With r2SCAN, we obtain for Zr replacing In (ZrIn) in bixbyite In2O3 (Ia-3, no. 206) (C2-symmetric In site, charge +1) a Zr displacement from the ideal lattice site of 0.00 angstrom.